antifluorite dimagnesium germanide (Fm$\bar{3}$m), -1% equibiaxial strain in (111) by optB88-vdW → energy relative to the unstrained cell 1.773 meV/atom, mean in-plane stress, positive in tension -1.293 GPa
Ga3Al2P4Sb (Imm2), +3% biaxial strain in the (001) plane by PET-OMAD-S (machine-learned potential) → energy relative to the unstrained cell 12.14 meV/atom, mean in-plane stress, positive in tension 2.860 GPa
PtI$_2$Br (C2/c), (001) in-plane biaxial strain of +2%, no out-of-plane cell relaxation by PBEsol → energy relative to the unstrained cell 2.426 meV/atom, mean in-plane stress, positive in tension 0.651 GPa
IrCoRhV (Pmmm), +0.8% equibiaxial strain in (001) by PET-OMat-S (machine-learned potential) → energy relative to the unstrained cell 2.215 meV/atom, mean in-plane stress, positive in tension 3.345 GPa